Simulation summary

Cu3 Nb1 Se3 Te1 (R3m, No. 160) was studied in DFT (r2SCAN), where its harmonic mean of the directional hole effective masses equals 0.542 m_e and its median energy of optical transitions equals 4.093 eV.
Within DFT-PBEsol, Al1 Mo2 W1 (P4/mmm, No. 123) is found to have an electronic density of states near the Fermi level (within about 0.2 eV) of 0.977 states/eV per atom, a mean Fermi speed of 3.199 10⁵ m/s, a G_VRH of 80.27 GPa, an E_VRH of 216.1 GPa, a C11 of 307.3 GPa and a C12 of 188.7 GPa.